DFT results

V2CoRu [Fm-3m]
functional: LDA
formation energy: -0.13 eV/atom

NbMoFeB2 [No. 65]
functional: r2SCAN
formation energy: -0.56 eV/atom